Simulation summary

formula  symmetry  system  theory  remark  result
TaNbN2  P-6m2  -  PBE  doubtful: it includes the strain energy of another functional's geometry  E_form -1.16 eV atom⁻¹
PbSO4  -  sheet  PW91  -  E_vac − E_VBM 6.81 eV